Simulation summary

When a slab cut parallel to the (110) plane of AlBeB (about 9 Å thick, with Tl for the outermost Al) is calculated with DFT-PBEsol, the mean distance to the nearest neighbour is 2.123 Å, the height between the outermost atoms is 8.547 Å and the distance from a replaced site to the nearest atom of the rest of the film is 2.489 Å.

We ran HSE06@PBE on Cd$_{4}$SeS$_{2}$Te (Pm) and found that its theoretical band gap is 1.03 eV.

When a substitutional Co impurity at the Ni site (next to 2 Ag and 10 Ni) in AgNi$_{7}$ (Fm$\bar{3}$m) (14.3% Co) is calculated with DFT-PBEsol, the density of states within about 0.4 eV of the Fermi level is 1.468 states/eV per atom, the spin polarisation near the Fermi level is -65.13 %, the net spin moment of the cell is 4.818 μB and the largest spin moment on one atom is 1.700 μB.

We ran PW91 on an IrTiO$_{4}$(010) slab (Cmmm) (6.5 Å film) and found that its density of states within about 0.2 eV of the Fermi level is 0.646 states/eV per atom.

We ran DFT-PBE on CsCl-type nickel monoaluminide and found that its density of states within about 0.2 eV of the Fermi level is 0.425 states/eV per atom and its mean Fermi velocity is 7.260 10⁵ m/s.

We ran DFT-PBEsol on a Rh$_{3}$Te$_{4}$(001) slab (C2/m) (17.8 Å film) and found that its work function is 4.78 eV.

When W$_{3}$S$_{5}$Se (Cm) is calculated with PBE+D3(BJ), the hole mass (harmonic mean over directions) is 0.658 m_e.

We ran PW91 on an AlGaP$_{2}$(11$\bar{2}$0) slab (R3m) (11.6 Å film) (remark: doubtful: it includes the strain energy of another functional's geometry) and found that its surface energy is 0.84 J/m².

When Mn3VAl2B4 (Cm) is calculated with DFT (r2SCAN), the theoretical band gap is 0.00 eV.

When CdZnS$_{2}$ (Cm) is calculated with PET-OMat-S (machine-learned potential), the formation energy is -0.72 eV per atom.

We ran DFT-PBE on the (11-20) surface of HgTiN2 (P3m1) (6.9 Å film) and found that its ionization potential is 4.56 eV.

We ran DFT-PBEsol on lead(IV) sulfide (PbS$_{2}$) (I4/mcm) and found that its volume is 22.9 Å³ per atom.